Calculated properties

Task: estimate the r²SCAN result for a neutral Si vacancy (site 3 of 3) in SiC [Imm2] (30-atom cell).
Answer: electronic DOS in a window of about ±0.4 eV centered on the Fermi energy 0.141 states/eV per atom

Task: estimate the r2SCAN-L result for a neutral scandium vacancy (V_{Sc}) in Mg3Sc3Rh2 [P-62m] (24-atom cell).
Answer: electronic DOS in a window of about ±0.4 eV centered on the Fermi energy 0.724 states/eV per atom

Task: estimate the HSE12s result for ZrTaCoSi2 [I-4m2].
Answer: magnetization M 0.45 μ_B/atom

Q: What does optB88-vdW give for the (010) surface plane of LuO2 [C2/m] (5.3 Å film)?
A: The conduction band minimum below the vacuum level is 2.02 eV.

Q: What does r²SCAN give for a titanium-for-yttrium substitution (Ti_{Y}) (17-fold site) in YSi3 [I4/mmm] (1 in 8)?
A: The electronic DOS in a window of about ±0.4 eV centered on the Fermi energy is 0.384 states/eV per atom.

Q: What does DD-r2SCANH give for a neutral oxygen vacancy (V_{O}) in Ba5Bi2O2 [P4/mmm] (36-atom cell)?
A: The largest local spin magnetic moment μ_spin is 0.024 μ_B.

Task: estimate the HSE06 result for the (010) surface plane of BaCaSn [Pnma] (7.9 Å film).
Answer: specific surface energy 0.69 J/m²

Task: estimate the r²SCAN result for a selenium-for-carbon substitution (Se_{C}) in Nb2AlC MAX phase [P6_3/mmc] (1 in 8).
Answer: lattice parameter a 3.135 Å, unit-cell parameter c 14.12 Å, average distance from the dopant site to its 6 nearest neighbors 2.420 Å and ΔV/V (per-atom volumes) 3.191 %

Task: estimate the PBEsol result for Ti3Nb2Al2 [R-3m].
Answer: volume per atom 16.5 Å3/atom

Task: estimate the r²SCAN result for MgIn2Y3Zn3 [Amm2].
Answer: formation energy -0.51 eV/atom

Q: What does PBEsol give for Si4CGe3 [P3m1]?
A: The volume per atom is 18.3 Å3/atom.

Task: estimate the r²SCAN result for a neutral aluminum-on-indium antisite defect (Al_{In}) (next to 2 As and 2 P) in In3Al3P2As4 [C222] (24-atom cell).
Answer: mean outward displacement of first-shell atoms from the defect site -0.131 Å and greatest distance moved by any host atom 0.136 Å

Q: What does r²SCAN give for CSi4 [Imm2]?
A: The volume per atom is 15.6 Å3/atom.

Task: estimate the TM result for the (100) surface plane of BaSrCdAs2 [Cmc2_1] (4.5 Å film).
Answer: ionisation energy 2.57 eV

Q: What does r²SCAN give for a phosphorus-for-sulfur substitution (P_{S}) in MgCu2SiS2Se2 [C2] (1 in 8)?
A: The substitution energy E_sub is 1.63 eV.

Task: estimate the r²SCAN result for Mg3PtGa3Ge2 [P-62m].
Answer: lattice parameter a 6.753 Å, unit-cell parameter c 4.011 Å, crystal density 6.524 g/cc, mean distance to the closest neighbouring atom 2.631 Å and minimum interatomic distance 2.594 Å